DFT results

monoclinic Ga₂SeTe₂ (space group C2/m, monoclinic) / PET-OMAD-S (machine-learned potential) (remark: doubtful: it includes the strain energy of another functional's geometry) / E_f -0.21 eV/atom
ScTaGa2As2 (space group F222) / GGA-PBEsol / E_f -0.48 eV/atom
cubic TiNi₂Au (space group Fm3̄m, cubic) / DFT-LDA (remark: doubtful: it includes the strain energy of another functional's geometry) / E_f -0.35 eV/atom
copper indium ditelluride, sheet / GGA-PBEsol (remark: doubtful: it includes the strain energy of another functional's geometry) / E_f -0.03 eV/atom